Simulation summary

| crystal | space group | system | method | remark | result |
|---|---|---|---|---|---|
| Ni3Cu | C2/m | (010) surface, 7.4 Å film | vdW-DF2 | - | work function φ 4.89 eV |
| (010) HgMg2Se3 surface | #9 | slab thickness = 12.7 Å | DFT-HSE06 | - | nearest-neighbor distance averaged over all atoms 2.555 Å; height difference between the highest and lowest nuclei in the film 10.90 Å; minimum distance between any two atoms 2.505 Å |
| (110) cubic CaF6Zr surface | - | slab thickness = 12.0 Å | DFT (LDA) | doubtful: it includes the strain energy of another functional's geometry | γ_surf 0.62 J/m^2 |
| (001) CuPt2 surface | #63 | slab thickness = 3.9 Å | DFT-r2SCAN | - | density of states within about 0.2 eV of the Fermi energy 1.090 states/eV per atom |
| In3Se | R-3m | (11-20) surface, 5.9 Å film | vdW-DF3-opt1 | - | calculated band gap 0.00 eV |
| CaCu6Sb4 | #143 | neutral antimony self-interstitial, 33-atom supercell | EV93 | - | density of states within about 0.4 eV of the Fermi energy 0.377 states/eV per atom |
| Au4Cd6NiPt | #139 | - | MS0 | - | density of states within about 0.4 eV of the Fermi energy 0.344 states/eV per atom |
| N5Nb2Zr3 | #12 | - | PET-OMat-S (machine-learned potential) | - | minimum optical phonon frequency ω_min at the Γ point (imaginary modes negative) 80.84 1/cm |
| PtN2 | Pa-3 | Bi substituting for Pt, 1 in 8 | DFT-PBEsol | doubtful | M_tot per cell 0.295 μB; maximum site-projected spin moment 0.024 μB |
| (110) CuMoPt2 surface | #123 | slab thickness = 5.8 Å | DFT-r2SCAN | - | work function φ 4.98 eV |
| ordered GaAs0.125Sb0.875 | #38 | neutral arsenic on the antimony site (site 3 of 4), vs. pure elements, 32 atoms/cell | PET-OMat-S (machine-learned potential) | - | formation energy E_f -0.26 eV |
| AlNbRhRu | - | (110) thin film, around 8 angstroms thick, outermost aluminum swapped out for copper | DFT-HSE06 | - | density of states within about 0.2 eV of the Fermi energy 0.466 states/eV per atom |
| (100) O3VZn surface | #62 | slab thickness = 10.2 Å | DFT-r2SCAN | - | work function φ 4.73 eV |
| (100) MnPt2Ta surface | #139 | slab thickness = 3.9 Å | HSE03 | - | calculated band gap 0.00 eV |
| (110) AuGaSr4 surface | #123 | slab thickness = 10.9 Å | SOGGA | - | work function φ 2.64 eV |
| α-As2Te3 | - | vanadium-on-tellurium substitution (site 1 of 3), 8.33% V substitution | rVV10 | doubtful: the moment doesn't fit the electron count, so bands are partly filled on this k-mesh | M_tot per cell 2.271 μB; maximum site-projected spin moment 1.987 μB |